First-principles data

At the DFT-r2SCAN level, an excess Au atom in non-crystalline InGaZnO4 (for q = +3, averaged over cells with only the lowest-energy site of each counted) (remark: this method missed its lab check; a learned potential made the glass) shows a distance from Au to its nearest atom of 1.99 Å.